rev-vdW-DF2 predicts that polar α-In2Se3-type monolayer In2Te3 covered with a monolayer of GaSe (2×2 on √3×√3 cells, rotated by 30°, the polar layer strained to fit, the polar layer's dipole towards GaSe, which lies on its fourfold side) (remark: not checked against measurements) has a conduction band edge of GaSe relative to the vacuum below the polar layer of -4.725 eV.